Calculated properties

When free-standing 1T-ZrS$_2$ monolayer with Re at the Zr site is calculated with HSE06 (remark: such sites, shapes and spins missed their lab check), the net Bader charge of Re in the 0 charge state is 1.41 e, the N_↑ − N_↓ (q = -1) is 2 μ_B, the nearest-neighbor distance of the Re atom (to S) in the -1 charge state is 2.46 Å, the net Bader charge of Re in the -1 charge state is 1.20 e, the N_↑ − N_↓ (q = -2) is 1 μ_B and the nearest-neighbor distance of the Re atom (to S) in the -2 charge state is 2.41 Å.